DFT results

## Al2PtHf6 (P-62m), at 8 GPa
DFT-PBEsol results
average DOS within approximately ±0.2 eV of the Fermi level: 0.838 states/eV per atom

## LuAuF6 (R-3)
WC results
remark: doubtful: it relaxed to a cell whose proportions differ from the given one's by over 8%
calculated band gap: 0.00 eV

## CrHf2N (P63/mmc)
r2SCAN+rVV10 results
remark: not the ground state
enthalpy of formation: -0.80 eV per atom

## CuLiPd6Pt4 (I4/mmm)
DFT-HSE06 results
V/N: 14.4 A^3/atom

## Mg3MoP4 (Pmn21), +1% uniaxial strain along [100], other dimensions held
PET-OMAD-S (machine-learned potential) results
remark: without LO-TO splitting
top zone-centre optical mode: 420 1/cm

## AuNbTiSc (P4mm)
DFT-HSE06 results
calculated band gap: 0.00 eV

## TaPt2SSe5 (P3m1), -0.8% biaxial strain in the (0001) plane
HSE06+D3(BJ) results
average DOS within approximately ±0.2 eV of the Fermi level: 0.210 states/eV per atom
strain energy: 1.485 meV per atom
average in-plane normal stress (+ tensile, − compressive): -1.555 GPa

## Fe7ZnN2 (I4/mmm)
PET-OMat-S (machine-learned potential) results
V/N: 11.2 A^3/atom

## ordered Cd0.5Hg0.5Se0.25S0.25Te0.5 (Pm)
DFT-r2SCAN results
average nearest-neighbor distance around Se (CN = 4): 2.695 angstrom
average nearest-neighbor distance around S (CN = 4): 2.607 angstrom

## Al2PBi (I-42d), under uniaxial strain of +1.5% in the [001] direction
DFT-r2SCAN results
average lateral strain: -0.487 %

## AlIn3N2PAs (P1)
DFT-r2SCAN results
lowest optical phonon frequency at Γ (imaginary shown as negative): 82.29 1/cm

## Ru7Ti (Fm-3m)
GFN1-xTB (tight binding) results
lowest optical phonon frequency at Γ (imaginary shown as negative): 11.78 1/cm